DFT results

hexagonal InAu$_2$Ca in P6$_3$/mmc, Zn atom occupying an In lattice site (Zn$_\text{In}$), site fraction 1/8 | PET-OMat-S (machine-learned potential) | ΔE$_{sub}$ 0.20 eV
monoclinic copper(I) telluride (Cu$_2$Te) in C2/m, neutral interstitial Te (Te$_\text{i}$), Cu-rich environment, 24 atoms per supercell | PET-OMAD-S (machine-learned potential) (remark: doubtful: it includes the strain energy of another functional's geometry) | defect formation energy 1.75 eV
triclinic Ga$_5$AlN$_5$P in P1 | r2SCAN | volume 12.5 Å³ per atom
cubic Zn$_3$Hf$_3$N in Fd$\bar{3}$m, Sr atom occupying a Hf lattice site (Sr$_\text{Hf}$), site fraction 1/12 | optB88-vdW (remark: doubtful: the average over energy may be far from the value at the Fermi level itself, and can even change the other way) | density of states N(E) averaged over approximately E$_F$ ± 0.4 eV 0.570 states/eV per atom
orthorhombic SrO$_3$ in Aea2, (100) surface, 8.8 Å thick layer | MACE-MPA-0+D3(BJ) (machine-learned potential) | surface energy per unit area 0.58 J m⁻²
tetragonal PdMg$_2$ in I4/mcm, (100) surface, 12.6 Å thick layer | r2SCAN | surface energy per unit area 1.31 J m⁻²
HfTi5Ga6 in Immm | PBEsol (remark: without LO-TO splitting) | maximum zone-center phonon frequency (no LO-TO splitting) 280 1/cm
orthorhombic Pt$_2$NiCo$_5$ in Amm2 | PBEsol+DMFT | largest local d moment surviving at long times in the paramagnet 1.183 Bohr magnetons | maximum equal-time d-shell moment 1.755 Bohr magnetons | mass enhancement m*/m 2.862
Mn12W2CrFe in Imm2 | PBEsol+DMFT | largest local d moment surviving at long times in the paramagnet 1.768 Bohr magnetons | maximum equal-time d-shell moment 2.555 Bohr magnetons
hexagonal InCaGe in P6$_3$/mmc | rev-vdW-DF2 | density of states N(E) averaged over approximately E$_F$ ± 0.4 eV 0.215 states/eV per atom | Hill-averaged shear modulus G$_H$ 23.38 GPa | E$_{Hill}$ 59.07 GPa | C$_{11}$ 79.98 GPa | C$_{12}$ 39.55 GPa | C$_{13}$ 27.12 GPa
SrFe2O6 in P-31m | HSE06 | net spin moment 0.67 μB/atom
monoclinic ordered AlIn$_{1.5}$Ga$_{0.5}$NAs$_2$ in Cm | PBEsol (remark: doubtful: the cell and its end members may not have kept one structure) | ΔH$_{mix}$ relative to In$_5$GaN$_2$As$_4$ (Cm) and Al$_5$GaN$_2$As$_4$ (Cm) 64.99 meV atom⁻¹
tetragonal AlPt$_3$Ca$_2$Ge$_4$ in P$\bar{4}$m2, neutral Ca vacancy (V$_\text{Ca}$), 30-atom host supercell | HSE06 | density of states N(E) averaged over approximately E$_F$ ± 0.4 eV 0.377 states/eV per atom
tetragonal SnCoTi$_4$ in P4/mcc, Cd atom occupying a Sn lattice site (Cd$_\text{Sn}$), site fraction 1/4 | r²SCAN+SOC | density of states N(E) averaged over approximately E$_F$ ± 0.4 eV 1.243 states/eV per atom
monoclinic SnAlIr$_2$Fe$_{12}$ in P2/m | PBEsol | net spin moment 1.82 μB/atom
cubic Sn$_4$Pt$_3$IrMn$_4$ in P$\bar{4}$3m | r2SCAN | net spin moment 1.31 μB/atom